Relaxed structures from a DFT study of the aqueous cleavage of the Si-O bond of Si(OH)2F-OSiH3 (a cluster model of SiO2) by F⁻; 4 further explicit waters

They can include metastable forms and fragments. Learned potentials proposed many of the starting structures.

The reactants' complex (2 F, 13 H, 7 O and 2 Si atoms, charge -1, singlet), relaxed in B3LYP-D4 in a continuum of water:
24
pbc="F F F"
O 2.015 1.093 -0.597
Si 1.121 0.505 -1.809
O -0.228 1.313 -2.152
F 2.061 0.653 -3.112
O 0.816 -1.079 -1.627
Si 1.268 -2.533 -1.002
F -2.213 1.078 -0.671
O 0.891 1.489 1.728
O -2.066 -1.185 0.588
O -1.491 2.752 1.179
O -0.067 -0.993 2.423
H 1.586 1.255 0.304
H -1.053 1.211 -1.559
H 0.052 -3.364 -0.853
H 1.911 -2.343 0.321
H 2.22 -3.195 -1.926
H 0.58 0.596 2.019
H 0.059 1.997 1.559
H -1.97 -1.883 -0.077
H -2.126 -0.332 0.071
H -1.382 3.618 0.761
H -1.812 2.148 0.453
H -0.769 -1.125 1.733
H 0.596 -1.677 2.247

The products' complex (2 F, 13 H, 7 O and 2 Si atoms, charge -1, singlet), relaxed in B3LYP-D4 in a continuum of water:
24
pbc="F F F"
O -0.694 -1.631 2.036
Si 0.874 -1.753 1.624
O 1.324 -1.083 0.277
F 1.75 -1.213 2.88
O -0.439 -0.42 -1.42
Si -1.072 -1.593 -2.397
F 1.19 -3.341 1.689
O 0.511 2.081 -2.051
O -0.104 2.319 1.921
O -1.862 0.476 0.864
O 1.965 1.556 0.316
H -1.196 -0.861 1.641
H 0.296 -0.705 -0.746
H -1.542 -2.75 -1.59
H -0.068 -2.08 -3.378
H -2.216 -0.992 -3.122
H -0.185 2.732 -1.879
H 0.081 1.205 -1.906
H 0.102 2.07 2.835
H 0.704 2.07 1.398
H -1.288 1.191 1.237
H -1.49 0.299 -0.026
H 1.556 1.848 -0.529
H 1.802 0.576 0.324

An intermediate (2 F, 13 H, 7 O and 2 Si atoms, charge -1, singlet), relaxed in B3LYP-D4 in a continuum of water:
24
pbc="F F F"
O 0.85 0.424 1.231
Si -0.458 1.056 0.386
O -1.471 0.071 -0.525
F 0.549 1.231 -0.984
O -0.731 2.698 0.416
Si -1.595 3.7 1.393
F -1.478 0.827 1.78
O 2.41 -1.721 0.336
O -0.446 -1.95 -2.124
O 0.447 -3.652 -0.166
O 2.088 -0.687 -2.241
H 0.633 0.2 2.148
H 0.038 -3.091 -0.874
H -1.407 5.077 0.875
H -3.044 3.378 1.368
H -1.111 3.652 2.795
H -2.23 -0.262 -0.023
H 0.446 -1.588 -2.328
H 1.885 -0.96 0.673
H -0.861 -1.231 -1.592
H 1.608 0.103 -1.923
H -0.224 -3.705 0.531
H 1.751 -2.447 0.246
H 2.352 -1.122 -1.396
